Computed values

According to r2SCAN+rVV10, GaIn₂Ir₃Hf₃Mg₃ [Imm2, no. 44] has a formation energy of -0.55 eV/atom.
According to r²SCAN, lithium niobite (NbLiO₂) (+1.6% biaxial strain in the (11-20) plane) has a strain normal to the (11-20) plane of -0.574 %.
According to r²SCAN, Ba2YLuO5 [P1] has a mean electron effective mass of 0.55 m_e.
At the r²SCAN level, alpha-GaCuO₂ (+1% biaxial strain in the (10-10) plane, other dimensions held) shows a lowest optical phonon at the zone centre (negative if imaginary) of 132.6 cm⁻¹.
At the MACE-MPA-0+D3(BJ) (machine-learned potential) level, Ta₂AgLiO₆ [R3, no. 146] shows a volume of 11.6 Å³/atom.
According to r²SCAN, ZnNiIrSr [R3m, no. 160] has a resistivity times mean free path, ρλ (in the basal plane) of 12.85 10⁻¹⁶ Ω m² and a resistivity times mean free path, ρλ (along c) of 55.01 10⁻¹⁶ Ω m².
As measured, Bi2S3 (Pnma) has a smallest direct gap of 1.7 eV (electrodeposited film). According to evGW0@r2SCAN, bismuthinite (Bi₂S₃) (+0.75% biaxial strain in the (100) plane) has a calculated smallest direct gap of 1.972 eV.
According to PET-OMat-S (machine-learned potential), Bi₂Cr₃ [R-3m, no. 166] has a bulk modulus of 68 GPa.